Compound & Space group & Case & Method & Remark & Result \\
\hline
Ni₃Al₄(001) slab & C2/m & 4.5 Å thick & LDA & - & E_surf 1.81 J/m² \\
rhombohedral LaAlO3 & R-3c & (11-20) surface, 8.0 Å film & PBE0 & - & conduction band minimum below the vacuum level 1.49 eV \\
Sn₂S₃Se & P2₁/m & 2D form, layer number N = 1 & rev-vdW-DF2 & - & calculated energy gap 0.95 eV \\
CdO & P4₂/mnm & neutral native O interstitial, 32-atom supercell, O-rich conditions & LDA & doubtful: it includes the strain energy of another functional's geometry & formation enthalpy 0.49 eV \\